{"formula": "trigonal Ge3Te2Se", "sg": "P3m1, trigonal", "case": "temperature: 900, bands: hse06, carriers: electrons, doping: 19", "xc": "strained cells' stresses (r2SCAN+rVV10)", "P-wave modulus (AMSET input) [GPa]": 76}
{"formula": "tetragonal NaMgAs", "sg": "P4/nmm, tetragonal", "case": "temperature: 900, bands: hse06, carriers: holes, doping: 19", "xc": "strained cells' stresses (r2SCAN+rVV10)", "P-wave modulus (AMSET input) [GPa]": 69}
{"formula": "monoclinic CuAs2", "sg": "P21/c, monoclinic", "case": "temperature: 600, bands: hse06, carriers: electrons, doping: 19", "xc": "strained cells' stresses (r2SCAN)", "P-wave modulus (AMSET input) [GPa]": 131}
{"formula": "GaAsO4", "sg": "I41md", "case": "temperature: 300, bands: hse06, carriers: electrons, doping: 19", "xc": "strained cells' stresses (r2SCAN)", "P-wave modulus (AMSET input) [GPa]": 369}